First-principles data

amorphous Hf0.9Zr0.1O1.71N0.19 on Si by r²SCAN (remark: a learned potential made the glass; this method failed its lab check) -> density ρ of the insulating film 8.839 g/cm³, optical dielectric constant of the insulator 4.448
Be0.9Ge0.1O1.1 in contact with 4H-SiC by r²SCAN (remark: a learned potential made the glass) -> density ρ of the insulating film 2.699 g/cm³, optical dielectric constant of the insulator 2.650
AlGaO3 in contact with 1L-WS2 by r²SCAN (remark: a learned potential made the glass; this method failed its lab check) -> density ρ of the insulating film 3.887 g/cm³, optical dielectric constant of the insulator 2.937
amorphous Ta0.6Ti0.4O2.3 on 4H-SiC by r²SCAN (remark: a learned potential made the glass) -> density ρ of the insulating film 5.520 g/cm³, optical dielectric constant of the insulator 4.055
Hf0.9Nd0.1O1.95 in contact with GaN by r²SCAN (remark: a learned potential made the glass) -> density ρ of the insulating film 8.697 g/cm³, optical dielectric constant of the insulator 4.081
Si0.9La0.1O1.67N0.19 in contact with 4H-SiC by r²SCAN (remark: a learned potential made the glass) -> density ρ of the insulating film 2.701 g/cm³, optical dielectric constant of the insulator 2.438
Hf0.9Sr0.1O1.16N0.5 in contact with GaN by r²SCAN (remark: a learned potential made the glass) -> density ρ of the insulating film 8.810 g/cm³, optical dielectric constant of the insulator 4.774
Ti0.6Ga0.4O1.8 in contact with GaN by r²SCAN (remark: a learned potential made the glass) -> density ρ of the insulating film 3.787 g/cm³, optical dielectric constant of the insulator 4.016
AlTaO4 in contact with 4H-SiC by r²SCAN (remark: a learned potential made the glass) -> density ρ of the insulating film 5.260 g/cm³, optical dielectric constant of the insulator 3.216
Sn0.8Si0.2O2 in contact with GaN by r²SCAN (remark: a learned potential made the glass) -> density ρ of the insulating film 5.012 g/cm³, optical dielectric constant of the insulator 3.361
Hf0.6Al0.4O1.31N0.33 in contact with 4H-SiC by r²SCAN (remark: a learned potential made the glass) -> density ρ of the insulating film 7.179 g/cm³, optical dielectric constant of the insulator 4.066
Si0.6Sc0.4O1.8 in contact with GaN by r²SCAN (remark: a learned potential made the glass) -> density ρ of the insulating film 2.682 g/cm³, optical dielectric constant of the insulator 2.716
amorphous Y0.7La0.3O1.5 on 4H-SiC by r²SCAN (remark: a learned potential made the glass) -> density ρ of the insulating film 5.296 g/cm³, optical dielectric constant of the insulator 3.873
amorphous B0.5Ti0.5O1.07N0.46 on 4H-SiC by r²SCAN (remark: a learned potential made the glass) -> density ρ of the insulating film 2.758 g/cm³, optical dielectric constant of the insulator 4.264
Ba0.8Ti0.2O1.2 in contact with 4H-SiC by r²SCAN (remark: a learned potential made the glass) -> density ρ of the insulating film 4.785 g/cm³, optical dielectric constant of the insulator 3.416
Ti0.6Zr0.4O2 in contact with GaN by r²SCAN (remark: a learned potential made the glass) -> density ρ of the insulating film 4.085 g/cm³, optical dielectric constant of the insulator 4.584